First-principles data

Within dielectric-dependent PBE0, GaN with an amorphous PTaO5 overlayer (remark: a learned potential made the glass) is found to have a calculated insulator gap of 6.40 eV.
GaN with an amorphous Ta0.6Al0.4O1.8N0.2 overlayer was studied in dielectric-dependent PBE0 (remark: a learned potential made the glass), where its calculated insulator gap equals 5.46 eV.